Crystal & Space group & System & Functional & Remark & Result \\
\hline
layered hexagonal (held flat) GaN with Mg on 16.7% of the cation sites and Zr on 16.7% of the cation sites & - & clamped to the wurtzite phase's (0001) plane at 0% biaxial strain, one quasi-random Ga32Mg8Zr8N48 cell & GGA-PBEsol & not checked against measurements & lattice parameter a 3.290 Å; c-axis length 4.896 Å \\
amorphous HfO₂ bearing 6.7 surface OH per nm² & - & recoil ejection of Hf from the surface, T = 0 K, cell area A = 1.19 nm², outward recoil ⊥ surface, Hf bound to 7 substrate O atoms, height −4.27 Å relative to the topmost atom & RPBE on r2SCAN geometries & not checked against measurements; a learned potential made the glass & unrelaxed binding energy of Hf (cost of removal as a neutral atom, all atoms fixed) 22.12 eV \\
gas-phase dissociation Ti(OtBu)4 → Ti(OtBu)3 + OtBu & - & - & ωB97M-V//ωB97X-D3(BJ) & not checked against measurements & bond strength (BDE, 0 K) 4.12 eV \\
4H-silicon carbide & - & Be_Si-Be_Si pair, 4H polytype, charge -1, spin 1/2, on the hexagonal site of Si and the hexagonal site of Si, about C1 symmetry, nucleus: C with 3 Si at 1.86 to 1.87 Å, with the most spin & HSE & - & smallest-magnitude principal component of the carbon-13 HFC tensor 7.92 MHz; intermediate-magnitude principal value of the ¹³C hyperfine tensor 8.25 MHz; ¹³C hyperfine principal value Azz (largest in magnitude) 153 MHz; core polarisation term of the ¹³C isotropic HFCC -55.6 MHz \\
surface reaction Ru(dmbd)(CO)₃* -> Ru(CH₃C(CH)C(CH₂)CH₃)(CO)₃* + H* over the (0001) facet of Ru precovered with 3.8 CO per nm² & - & 1.59 nm² cell, dmbd: 2,3-dimethylbutadiene & harmonic transition-state theory on optB88-vdW//rev-vdW-DF2 & the same calculation in rev-vdW-DF2 missed its lab check on clean surfaces' barriers; may be too fast, as any rise to the separated fragments isn't counted & base-10 logarithm of the reaction probability per incident gas molecule at 300 °C, if not blocked by the layer 0.0 \\
elementary step cyclo[CH₂CH₂CH₂CH₂CH₂]* → cyclo[CH₂CH₂CH₂CH₂CH]* + H* on ScSi(010) (Sc/Si termination, lattice parameters c < a < b) & - & - & RPBE//rev-vdW-DF2 & the reactant is unbound in this method, so this means little & Ea from the adsorbed reactant 1.28 eV \\
amorphous In-Ga-Zn oxide (In:Ga:Zn = 3:2:1) & - & In atom (bonded to 6 O; 3.91 Å from the defect) at an O vacancy holding one H (charge -1; as H on metal; the missing O was bonded to 2 In and 1 Ga; nearest metals Ga at 1.9 Å, In at 2.3 Å, In at 2.3 Å, In at 3.3 Å and In at 3.5 Å) & r²SCAN & not checked against measurements; a learned potential made the glass; it may ionize in a larger cell; metals trap two of the electrons, and in HSE06 such forms are almost never as stable as charge +1; without the cell's charged background, about 0.2 eV higher per unit of positive charge; with the core hole its sign may differ & initial-state ΔBE(In 1s) vs. the In mean in the defect-free film -0.16 eV; In 1s binding energy shift in the initial-state approximation, relative to the same atom without the defect 0.08 eV \\
molybdenum disilicide (MoSi₂) & I4/mmm, No. 139 & Bi in solid solution, element-rich limits at μi = μi(pure element) or where a vacancy formation energy reaches zero, other compounds neglected & optB86b-vdW on r2SCAN geometries & the same calculation in r2SCAN missed its lab check; may not be converged with the cell's size; this route is in doubt & equilibrium Ea for Si-vacancy-assisted diffusion from the ground-state site, Mo-rich 1.46 eV; Si-rich equilibrium activation enthalpy of diffusion via V_Si, with its most stable site as the zero of energy 2.15 eV \\
F interstitial in amorphous In-Ga-Zn-O (In:Ga:Zn = 1:1:4) & - & average over sites & HSE06 (relaxed in HSE06) + transition-state theory with r2SCAN prefactors & a learned potential made the glass; not checked against measurements; a lower hop is often missed; one hop doesn't show how mobile it is & log10 of the F jump frequency per second via the lowest-barrier path, q = -1, at 100 °C 1.8; log10 of the F jump frequency per second via the lowest-barrier path, q = -1, at 250 °C 4.9; log10 of the F jump frequency per second via the lowest-barrier path, q = -1, at 400 °C 6.6 \\
MgCp2 adsorbed on bare GaN(10-10) & - & associative (non-dissociative) adsorption at 1.01 nm⁻² & HSE06-D3//r2SCAN+rVV10 & not checked against measurements; partly dissociated, with a bond stretched by over 18% & E_ads (negative for stable adsorption) -3.34 eV \\
elementary step CH₃CH₂I* → CH₃CHI* + H* on F-covered Ir(111) with 11.6 preadsorbed F atoms per nm² & - & in-plane cell area 1.03 nm² & rev-vdW-DF2 & - & C–H distance in the transition state, breaking bond 1.53 Å; magnitude of the imaginary vibrational wavenumber at the saddle point, slab kept rigid 239 1/cm; Bader charge on the adsorbate in the transition state (net) 0.79 e; zero-point vibrational energy correction to the forward reaction barrier -0.12 eV \\
amorphous indium-gallium oxide (1:5 In:Ga) & - & Ga atom (with a share of the trapped electrons; neighbours O at 1.91, 1.94 and 1.95 Å; nearest metal Ga at 2.43 Å; 1.55 Å from the defect) at an O vacancy with one H 2.9 Å away (charge -1; as H on metal; the missing O was bonded to 4 Ga; the metals nearest to the vacant site are Ga at 1.4 Å, Ga at 1.5 Å, Ga at 2.4 Å, Ga at 3.5 Å and Ga at 3.8 Å) & r2SCAN ΔSCF & not checked against measurements; a learned potential made the glass; metals trap two of the electrons, and in HSE06 such forms are almost never as stable as charge +1; without the cell's charged background, about 0.2 eV higher per unit of positive charge & core-electron binding energy shift ΔCEBE of Ga 2p from the Ga mean in the defect-free film -0.31 eV \\